Simulation summary

ScInAl₂N₄ [No. 12], (010) surface, t_film = 4.6 Å by r2SCAN+rVV10 → calculated band gap 0.00 eV
Pd₂AgCu₉Sn₄ [No. 6], nickel incorporated on the copper sublattice (site 3 of 9), on 1 of 18 sublattice sites by r2SCAN meta-GGA → density of electronic states g(E) within roughly 0.4 eV on either side of the Fermi level 0.309 states/eV per atom